Simulation summary

BPSG oxide with atomic ratios B/Si = 3/14 and P/Si = 2/14 (simulation cell Si28B6P4O75), reaction P=O + NH3 → P(NH2)-OH of one molecule with one P=O bond, at one 1.45 Å bond picked as typical, with the attacked P bonded to O at 1.45, O at 1.57, O at 1.57 and O at 1.60 Å, and the double bond's O to 1 P, at the transition state by r2SCAN+rVV10 (remark: the glass is a bond-switching model) → Bader charge on the attacked P atom 3.69 e, net Bader charge on the double-bond oxygen -1.39 e, Bader charge q of the N from the incoming molecule -1.47 e, Bader charge on the transferred H atom 0.57 e